DFT results

According to PET-MAD-S 1.6 (machine-learned potential), Mg1 Se2 Sr1 (space group R-3m) has a c<sub>44</sub> of 37.51 GPa, a polycrystalline Poisson's ratio ν (Hill average) of 0.257, a polycrystalline longitudinal sound velocity of 4.689 km/s, a shear sound speed (polycrystalline) of 2.683 km/s and a θ<sub>D</sub>^el of 302.2 K.
At the HSE06+D3 level, a freestanding sheet of Si1 Te1 (space group Cmc2<sub>1</sub>) (3 ML) shows an IP of 4.86 eV.
According to r2SCAN+rVV10, Na<sub>Sb</sub> (next to 6 Se) in Sb2 Se2 Te1 (space group R3m) (1-in-14 replacement) has a computed largest E<sub>g</sub> near the Fermi energy of 0.557 eV and a computed HOMO-LUMO gap of 0.000 eV.
At the optPBE-vdW level, the (100) surface of Hf2IrSi2 (space group P4/mbm) (12.4 Å film) (remark: doubtful: it includes the strain energy of another functional's geometry) shows a surface energy γ of 2.01 J m⁻².